Calculated properties

compound & space group & system & method & remark & result \\
\hline
Ir7NiSn3Ge & Cm & - & DFT (r2SCAN) & - & mean distance from Ge to its 9 nearest neighbours 2.671 Å; mean distance from Sn to its 9 nearest neighbours 2.725 Å \\
YNiCu & Pmma & (110) surface, 9.4 Å film & WC & doubtful & density of states within about 0.2 eV of the Fermi level 0.624 states/eV per atom \\
K3Mn2O8 & R-3m & neutral K vacancy (6-fold site), 26-atom cell, from the pure elements & DFT (r2SCAN) & - & defect formation energy 4.2 eV \\
CdIrAl$_{2}$ & Cmcm & - & vdW-DF-C09 & - & density of states within about 0.4 eV of the Fermi level 0.335 states/eV per atom \\